Within HSE06 (relaxed in HSE06), a-In-Ga-Zn-O (In:Ga:Zn = 3:1:2) containing an H_i defect (remark: a learned potential made the glass; the activation energy is too high, to judge by measurements) is found to have a standard deviation among samples of the long-range migration barrier measured from the deepest site, charge +1 of 0.14 eV.